First-principles data

Formula, Space group, Case, Theory, Remark, Result
AsSSc₂, #166, "scandium-site molybdenum (Mo_Sc), 1-in-14 replacement", optB88-vdW, -, density of states within about 0.4 eV of the Fermi level 0.390 states/eV per atom
MnTeMoO6, -, "neutral Mn vacancy in a sheet, 36-atom cell", HSE06, -, calculated widest gap near the Fermi level 2.127 eV; calculated gap between filled and empty levels 2.127 eV; net spin moment of the cell 13 μB; largest spin moment on one atom 4.344 μB
AgCuLaY, #99, "copper-site cadmium (Cd_Cu), 1-in-8 replacement", HSE06, doubtful: it includes the strain energy of another functional's geometry, substitution energy -0.24 eV
CrHfN₃Ti, #156, "neutral hafnium vacancy (V_Hf), 24-atom supercell", M06-SX, not the ground state; doubtful, net spin moment of the cell 10 μB
NaCl-type tin selenide, -, "rhenium at the tin position, substitution level 1/16", vdW-DF2, "doubtful: the moment doesn't fit the electron count, so bands are partly filled on this k-mesh", net spin moment of the cell 4.335 μB; largest spin moment on one atom 2.617 μB
Ni9Hf7Ti2, Cm, -, WC, doubtful: it includes the strain energy of another functional's geometry, energy of formation -0.39 eV per atom
La₂O₉SiTi₂, #12, "titanium-site bismuth (Bi_Ti) (site 1 of 2), 1-in-4 replacement", mTASK, doubtful, net spin moment of the cell 0.500 μB; largest spin moment on one atom 0.107 μB
CdCu₂SSnTe₃, #8, "tellurium-site selenium (Se_Te) (site 2 of 2), 1-in-12 replacement", HSE06, -, substitution energy -0.29 eV
GaMnRh₂, #225, -, PBEsol+DMFT, -, calculated band gap 0.00 eV
ordered TiTa₀.₅Nb₀.₅O₄ (001) surface, #71, 10.1 Å slab, HSE06, doubtful, work function 4.05 eV
B2 PdCu, Pm-3m, "Be substituting for Cu, 1 in 16", rMS-RPBEl, doubtful: it includes the strain energy of another functional's geometry, substitution energy -1.33 eV
ordered Y₄In₁.₅Ga₀.₅O, #6, -, PBEsol, -, energy of formation -1.21 eV per atom
In₅Nb₂, -, "(100)-oriented film, t ≈ 10 Å, outermost In atoms replaced with Ga", mBEEF, -, calculated band gap 0.00 eV
AsBBa₂Pd₆, #12, "neutral palladium vacancy (V_Pd), 30-atom cell, chemical potentials of the pure elements", PBEsol, -, defect formation energy 0.98 eV
Al8N4P2SbAs, Pm, -, PBEsol, -, energy of formation -0.55 eV per atom
AsPt₅Y, #123, "neutral platinum on the arsenic site (Pt_As), 28-atom supercell", SCAN+rVV10, -, density of states within about 0.4 eV of the Fermi level 0.399 states/eV per atom